DFT results

* hydroxylated monoclinic ZrO2(-111), with 4.5 bridging OH per nm², reaction O-H* + Ru(tmm)(CO)3 → O-Ru(CO)3(tmm·H)* (Ru(tmm)(CO)3 = tricarbonyl(trimethylenemethane)ruthenium) at a full inhibitor layer of butanethiol (bound by BuSH + OH* → C4H9S* + H2O; 3.0 per nm²), less one molecule per cell,, 1.33 nm² cell, gas at 10 Pa: transition-state theory on rev-vdW-DF2//r²SCAN+rVV10 (remark: not checked against measurements; an unconfirmed saddle; other bonds change too; the product can fall back, so it assumes a further step that takes 1 s; with estimated vibrations) log10 of the net rate per site in s⁻¹, ignoring competing reactions (150 °C) -13.0, log10 of the net rate per site in s⁻¹, ignoring competing reactions (250 °C) -13.1, log10 of the net rate per site in s⁻¹, ignoring competing reactions (350 °C) -13.2
* bare Mo(110), NH3 adsorbed, 1.12 nm² cell: r²SCAN+rVV10 shortest distance from the molecule's N to the surface's Mo 2.29 Å, net Bader charge of the adsorbed molecule 0.06 e
* Ge-O bond breaking by H₃PO₄(aq) in a cluster model of germanium (GeH₂(GeH₃)-OH), with 3 extra explicit water molecules and 1 M etchant, via an associative route: r²SCAN-D4/SMD//B3LYP-D4 (remark: this method missed its lab check) Gibbs energy of the reactant complex relative to the separated reactants (25 °C) 14.1 kJ/mol, Gibbs energy of the first transition state relative to the separated reactants (Ge-O forms and H transfer, 25 °C) 43.9 kJ/mol, Gibbs energy of the intermediate relative to the separated reactants (adduct, 25 °C) 11.7 kJ/mol, Gibbs energy of the product complex relative to the separated reactants (25 °C) -3.8 kJ/mol
* amorphous indium zinc oxide with an atomic In:Zn ratio of 1:3, Zn atom (bonded to 4 O; 2.85 Å from the defect) at an O vacancy holding one H (charge +1; as H on metal; the missing O was bonded to 3 In and 1 Zn; nearest metals Zn at 2.0 Å, In at 2.1 Å, In at 2.2 Å, In at 2.7 Å and Zn at 2.8 Å): HSE06 on r²SCAN geometries (remark: such values missed their lab check; a learned potential made the glass; the sign means little, as η is near 1) quadrupole coupling C_Q of ⁶⁷Zn 17.8 MHz
* α-cristobalite SiO₂(101) slab with single (Q3) silanols at a coverage of 4.9 nm⁻², C atom (in C12H15HfO; bonded to H, 2 C and Hf; one of 8 alike) of the adsorbed product of the step O-Hf(MeCp)2(OMe)* + H2O + H2O → O-Hf(MeCp)2(OH)* + MeOH + H2O (earlier: Hf(MeCp)2Me(OMe) binds at O-H and loses Me as CH4), surface concentration Γ = 0.61 nm⁻²: r²SCAN ΔSCF on r²SCAN+rVV10 geometries (remark: its lab check passed, but had no case like this; the product may have lower forms) core-level C 1s binding energy (from the vacuum level of the adsorbate-free surface, calibrated to one measured line) 290.23 eV
* amorphous InGaZnO4 of low density (4.75 g/cm³), In atom (bonded to 5 O and 1 H; to 5 O without the defect; 1.90 Å from the defect) at interstitial H (charge -1; as H on metal; nearest metals Zn at 1.7 Å, In at 1.9 Å, In at 3.4 Å, Zn at 3.5 Å and Ga at 3.5 Å): r2SCAN meta-GGA (remark: not checked against measurements; a learned potential made the glass; usually not the lowest form at this charge; includes a lasting rearrangement of the glass; without the cell's charged background, about 0.2 eV higher per unit of positive charge; with the core hole its sign may differ) initial-state In 1s binding-energy shift (relative to its element's mean in the defect-free film) -0.15 eV, initial-state In 1s binding-energy shift (relative to the same atom without the defect) -0.39 eV
* gaseous CHBr, name: bromomethylene: ωB97M-V//ωB97X-D3(BJ) (remark: not checked against measurements) anion vertical detachment energy 1.72 eV
* monoclinic HfO2 (P21/c), interstitial Ru, charge -1, spin 1/2, about C1 symmetry, nucleus: O with 1 Ru at 2.11 Å and 4 Hf at 2.13 to 2.35 Å, 2.11 Å from the atom with the most spin: HSE06 hybrid DFT (remark: this charge is never the stable one) isotropic ¹⁷O hyperfine coupling a -9.12 MHz, axial ¹⁷O hyperfine coupling b (A∥ = a + 2b) -0.83 MHz, quadrupole coupling eQVzz/h of ¹⁷O -2.67 MHz, field-gradient asymmetry η 0.66, net spin on the atom (in its Voronoi cell) 0.002 electrons, net s spin on the atom (in its PAW sphere) 0.001 electrons
* CHNH adsorbed on W(110): RPBE//rev-vdW-DF2 (remark: the same calculation in rev-vdW-DF2 missed its lab check) formation energy (against CH4(g), NH3(g) and H2(g)) 0.49 eV
* La₂NiGa₁₀ (I4/mmm), r2SCAN-optimized geometry: LAK + Boltzmann transport with a constant relaxation time (remark: the same calculation in r2SCAN missed its lab check on Hall coefficients for a constant mean free path; a component's sign depends on the scattering that is assumed; so anisotropic that a polycrystal's value can lie far from the mean) ordinary weak-field Hall coefficient at 295 K (negative if electron-like) (field along a) 19.2 ×10⁻¹⁰ m³/C, ordinary weak-field Hall coefficient at 295 K (negative if electron-like) (field along c) 6.09 ×10⁻¹⁰ m³/C, ordinary weak-field Hall coefficient at 295 K (negative if electron-like) (averaged over directions) 14.8 ×10⁻¹⁰ m³/C
* Bi–Bi pair (neutral atoms, isolated), most stable electronic state found, E = 0 for the dissociated atoms: scalar-relativistic LDA (remark: not checked against measurements) interaction energy (0.45 Å apart) 8743.5 eV, interaction energy (0.5 Å apart) 6166.5 eV, interaction energy (0.6 Å apart) 3336.7 eV, interaction energy (0.7 Å apart) 1938.2 eV, interaction energy (0.8 Å apart) 1172.2 eV, interaction energy (0.9 Å apart) 729.1 eV
* slab model of the orthorhombic Pca21 Hf₀.₅Zr₀.₅O₂ (010) surface (free-standing, 8 cation layers), [001] polar axis, Hf and Zr on alternating atomic planes, pristine surfaces: one-shot HSE06 on r²SCAN+rVV10 orbitals and geometries (remark: not checked against measurements; the k-mesh can miss a band edge) electron affinity (from the bulk band edge, mean of both faces) 2.64 eV